Simulation summary

| Formula | Symmetry | Case | Method | Remark | Conduction-band effective mass [m_e] | measured |
|---|---|---|---|---|---|---|
| AlGaInN3 | Imm2 | - | PBE | doubtful | 0.26 | - |
| half-Heusler SnNiTh | - | - | r2SCAN | - | 0.32 | - |
| AlInZn2O5 | P63/mmc | - | PBEsol | - | 0.25 | - |
| AlGaIn2O6 | P-6m2 | -0.8% uniaxial strain parallel to [0001] | SCAN | - | 0.24 | - |
| BaB2S4 | Cc | - | r2SCAN | - | 1.17 | - |
| HScO2 | Pa-3 | fixed HInO2 cell | PBE | doubtful | 1.18 | - |
| Sc5AlN6 | C2/m | - | r2SCAN | doubtful | 0.27 | - |
| fergusonite NbYO4 | C2/c | - | rev-vdW-DF2 | doubtful | 1.37 | - |
| CaHCl | - | 2D sheet | PBE+SOC | - | 0.62 | - |
| ordered Ga0.5Al0.5N | Cm | (001)-plane biaxial strain: +1.2% | PBE | - | 0.23 | - |
| Sc2InAlO6 | R3 | +2% biaxial strain in the (0001) plane, other dimensions held | LDA | - | 0.44 | - |
| GaIn5P6 | P3m1 | -0.75% uniaxial strain parallel to [0001] | SCAN | - | 0.11 | - |
| Y2ScGaN4 | R-3m | - | mBJ | - | 0.42 | - |
| Cs2BiVO4 | C2 | - | PBE+U | - | 1.73 | - |
| rutile SnO2 | P42/mnm | +1.6% biaxial strain in the (001) plane, other dimensions held | PBE | - | 0.15 | unstrained SnO2 (P42/mnm): electron mass 0.3 m_e (density-of-states) |
| Zn2SSe | R3m | at 3 GPa | PBE+D3 | - | 0.15 | - |
| SnBe2SiN4 | Ama2 | - | AM05 | - | 0.36 | - |
| Ti2LaKO6 | Amm2 | strained +1.2% in shear between [001] and [100] | PBE+U | - | 1.07 | - |
| Y2GeSiO7 | C2/m | - | PBE | - | 0.49 | - |
| La2Na2Si3O10 | I4/mmm | - | r2SCAN | - | 1.24 | - |
| SnAg2Br6 | Fm-3m | - | PBEsol | - | 0.46 | - |
| ScYF6 | P-3m1 | - | PBEsol | doubtful | 6.01 | - |
| alpha-NaS | P-62m | -3% uniaxial strain along [1-100] | PBE+D4 | - | 0.38 | - |
| WHfO5 | Pmn21 | - | PBEsol | - | 0.74 | - |